Calculated properties

PBEsol ΔSCF on r2SCAN+rVV10 geometries predicts that a surface Hf atom (bonded to 7 O; 1.6 Å below the adsorbate-free surface's top heavy atom) beside intact adsorbed aniline on hydroxylated (-111) surface of monoclinic HfO₂ with 2.3 terminal and 2.3 bridging OH groups per nm² (at a coverage of 0.76/nm²) (remark: its lab check passed, but had no case like this; less sure for a transition metal in a compound) has a Hf 4f7/2 CLS relative to the substrate component of 0.29 eV.